DFT results

1. CdS<sub>2</sub>Zn in R3m, #160: PET-MAD-S 1.6 (machine-learned potential) mean atomic volume 22.4 A^3/atom
2. Cu<sub>2</sub>GaInO<sub>4</sub> in P-3m1, #164, (0001) biaxial strain, ε = +1.2%: MACE-MPA-0+D3(BJ) (machine-learned potential) mean atomic volume 12.9 A^3/atom